DFT results

LiVS₂ [P31m] was studied in r²SCAN (remark: without scattering by spins), where its κ_lat along the a axis at room temperature from the phonon Boltzmann equation in r2SCAN equals 5.50 W/m·K, its BTE-calculated b-direction phonon thermal conductivity κph at room temperature in r2SCAN equals 5.50 W/m·K, its r2SCAN BTE lattice thermal conductivity along c at room temperature equals 1.59 W/m·K, its direction-averaged phonon thermal conductivity of the isotopically pure crystal at room temperature from the Boltzmann transport equation with r2SCAN equals 4.21 W/m·K and its max. principal κL (300 K, BTE, r2SCAN) equals 5.50 W/m·K.
Within r²SCAN, CsBa5Ru2H12OF [P4/m] is found to have a volume of 15 Å³/atom.
Cs3AsTe3 [R3m] was studied in HSE, where its calculated band gap equals 1.5 eV.
Within Boltzmann equation in r2SCAN+rVV10, Be5Se4S [R3m] (temperature: 300) is found to have a r²SCAN+rVV10 κl,avg at room temperature of 61.2 W/m·K and a mean fractional phonon linewidth at room temperature from r²SCAN Boltzmann transport calculations of 0.22 %.
Within r2SCAN+U, SrW₂O₆ [C2/m] is found to have a bulk modulus B of 98 GPa.
Within GGA-PBEsol, SmHfZr₄GeNbO₁₆ [P222₁] (temperature: 300) is found to have a κ_lat,c (300 K, BTE, PBEsol) of 1.34 W/m·K.
LaGdFe₂O₆ [Pm] was studied in r²SCAN (remark: the magnetic order is undecided), where its net spin moment equals 0.7 μB/atom.
Within r²SCAN, VCoSi [P6̄2m] is found to have a modulus of rigidity (G) of 123 GPa and a Young's modulus (Y) of 305 GPa.
Mg₂Pt₃O₈ [C2/m] was studied in DD-r2SCANH with spin-orbit coupling, where its excess of the smallest direct bandgap over the fundamental bandgap at the DD-r2SCANH level equals 0.11 eV.
Within HSE, SnF₃ [R3̄] is found to have a calculated band gap of 4.5 eV.
Within r²SCAN, ZrGeSi(041) [Cmcm] is found to have a surface energy γ of 1.4 J/m².
Within r2SCAN+rVV10, HgC₆ [P6/mmm] is found to have a density ρ of 4.40 g/cm^3, an atomisation energy per atom of 6.64 eV/atom and a total density of states (TDOS) at EF of 0.005 per eV per atom.
Within r2SCAN+rVV10, ScIn2S4 [P1] is found to have a density ρ of 4.17 g/cm^3, an energy above the convex hull of competing phases of 40 meV per atom and an atomisation energy per atom of 4.34 eV/atom.
Within r²SCAN, CaScGe [Pnma] is found to have a net spin moment of 0.3 μB/atom.
Within r²SCAN, AlTi₇N₈ [Fm3̄m] is found to have a modulus of rigidity (G) of 195 GPa and a Young's modulus (Y) of 478 GPa.
Within r²SCAN, Si₅N₆ [P2₁/m] is found to have a net spin moment of 0.0 μB/atom.